Simulation summary

crystal & space group & system & functional & calculated lowest direct bandgap [eV] \\
\hline
cubic ZnO$_{2}$(110) slab & Pa-3 & thickness t = 5.2 Å & HSE06 & 2.958 \\
monoclinic AgBO$_{2}$ & C2/c & - & HSE03 & 2.979 \\
monoclinic Ag$_{2}$CdSiSeTe$_{3}$(010) slab & Cm & thickness t = 13.1 Å & GGA-PBEsol & 0.799 \\
orthorhombic Rb$_{2}$PtTe$_{2}$ & Immm & - & HISS+SOC & 2.505 \\